Calculated properties

Task: estimate the DFT-r2SCAN result for the (V_O + F) complex near the SiO2/4H-SiC interface, polar faces (0.7 Å deep in amorphous SiO2 measured from interface 2, SiO2 on the (000-1) C face of 4H-SiC) (remark: one site in one model; shallow levels aren't counted; its depth differs with its charge).
Answer: trap charge state in equilibrium with E_F at E_v of 4H-SiC 0.00 e and stable charge state at the CBM of 4H-SiC -1 e